First-principles data

a (110)-oriented BaTiO3/BaZrO3 perovskite superlattice (1/1 cation-layer stacking, stress-free) was studied in HSE06 on r2SCAN+rVV10 geometries (remark: not checked against measurements), where its E_form from 0.5 perovskite-type BaTiO3 and 0.5 perovskite-type BaZrO3 equals -7.0 meV per formula unit.